According to rev-vdW-DF2, the dissociation of adsorbed CH2CO into adsorbed CH2C and O on Ir(100) (remark: this method missed its lab check) has an activation barrier relative to the adsorbed reactant of 0.84 eV and a saddle-point energy with respect to the gaseous reactant of -1.56 eV. At the rev-vdW-DF2 level, the elementary step OC(O)CHCO* + * → CHC(O)O* + CO* on Rh(100) (remark: this method missed its lab check) shows an activation barrier relative to the adsorbed reactant of 0.88 eV. According to rev-vdW-DF2, the reaction Mo(CH3)F5* → MoF5* + CH3* on Mo(111) (remark: this method missed its lab check; a lower path, on which other bonds change too, may exist; only an estimate, as no saddle converged) has an activation barrier relative to the adsorbed reactant of 1.11 eV. According to optB88-vdW//rev-vdW-DF2, the reaction Ru(CH2CHCHCH2)(PhEt)* → Ru(cyclo[C(CHCH3)CHCHCHCHCH])(CH2CHCHCH2)* + H* on Ru(10-11) (PhEt: ethylbenzene) (remark: the same calculation in rev-vdW-DF2 missed its lab check; an adsorbate's ring lies on the surface, and has nearly left its metal) has an activation barrier relative to the adsorbed reactant of 0.69 eV.